First-principles data

compound; symmetry; system; method; remark; substitution energy [eV]
Al₃PAs₂; No. 186; point defect Se_As (site 1 of 2), sublattice concentration 1/16; PBEsol; doubtful; 0.37